Simulation summary

Hg5S4Se (space group I-4m2); MACE-MPA-0+D3(BJ) (machine-learned potential); formation enthalpy -0.20 eV/atom
(100)-oriented monoclinic Pd2Ni3 surface (space group C2/m), 3.7 Å thick film; DFT-PBE; vacuum work function 4.87 eV
rhombohedral Sb2Se2Te (space group R3m); PBE+D3(BJ); formation enthalpy -0.23 eV/atom
tetragonal LiMnAs (space group P4/nmm), neutral Mn vacancy (V_Mn), 24 atoms per supercell; DFT-PBEsol; average outward displacement of the defect's nearest neighbors -0.069 Å; max. displacement of host atoms 0.110 Å
cubic strontium titanate (space group Pm-3m), neutral Sr vacancy (V_Sr), 40 atoms per supercell; DFT-PBE (remark: doubtful); total spin magnetic moment of the cell 0.029 Bohr magnetons
ScNbP2Br2 (space group Pm); GLLB-SC; theoretical direct gap Eg,dir 1.378 eV
Li2Mg (space group Cmcm), Cd substituting for Mg, 1 in 12; DFT-PBE; length of lattice vector a 4.878 Å; b-axis length 10.23 Å; unit-cell edge length c 4.878 Å; average of the 14 shortest interatomic distances from the doping site 3.134 Å; relative variation of the volume per atom -0.939 %
rhombohedral boron phosphide (space group R3m); rVV10; theoretical maximum bandgap in the neighbourhood of the Fermi energy 0.857 eV; theoretical E_gap (HOMO-LUMO) 0.857 eV; vs experimental value: BP (adamantine, F-43m): band gap 2.0 eV (300 K)